Calculated properties

Q: What does r²SCAN give for trigonal Al3NiPt [P3m1]?
A: The cell volume per atom is 14.8 A^3/atom.

Task: estimate the PBEsol result for the (001) surface of GdVO3 [Pnma] (5.3 Å film) (remark: not the ground state).
Answer: density of electronic states g(E) within roughly 0.2 eV on either side of the Fermi level 0.949 states/eV per atom, degree of spin polarisation around EF 10.43 % and largest single-site spin moment (m_max) 6.858 μ_B

Task: estimate the optPBE-vdW result for an Os-on-Fe substitution (Os_Fe) (site 1 of 5) in monoclinic Fe11Si [C2/m] (1-in-33 replacement) (remark: doubtful: it includes the strain energy of another functional's geometry).
Answer: substitution energy 0.77 eV

Task: estimate the HSE06 result for the (110) surface of MoCo2Al [P4/mmm] (7.6 Å film).
Answer: theoretical electronic band gap 0.00 eV

Task: estimate the mBEEF result for a monoclinic C3Mo2V2(001) slab [C2/m] (slab thickness = 15.2 Å).
Answer: workfunction 3.60 eV

Q: What does PET-OMat-S (machine-learned potential) give for a neutral interstitial B atom (B_i) in monoclinic C8MoNb2Ta5 [C2/m] (32-atom supercell, referenced to the pure elements)?
A: The energy of formation is 2.90 eV.

Q: What does LDA give for a tetragonal Al2GaV5(100) slab [I4/mmm] (slab thickness = 9.1 Å)?
A: The density of electronic states g(E) within roughly 0.2 eV on either side of the Fermi level is 0.908 states/eV per atom.

Q: What does PBEsol give for a tetragonal BiPd4Pt4(100) slab [I4/mmm] (slab thickness = 16.9 Å)?
A: The workfunction is 4.94 eV.

Q: What does r2SCAN+rVV10 give for hexagonal Ge2Ru6Si [P-62m]?
A: The theoretical electronic band gap is 0.00 eV.

Task: estimate the EAM (force field) result for the (010) surface of MgPtPd4 [Cmmm] (5.8 Å film).
Answer: surface energy σ 1.75 J/m2

Q: What does r²SCAN give for a neutral As vacancy (V_As) (next to 4 In) in trigonal ordered In0.625Ga0.375As [P3m1] (32-atom supercell, referenced to the pure elements)?
A: The energy of formation is 2.51 eV.

Task: estimate the vdW-DF2 result for La2AsTe [P4/mmm] (remark: doubtful: it includes the strain energy of another functional's geometry).
Answer: formation energy from the elements -1.54 eV per atom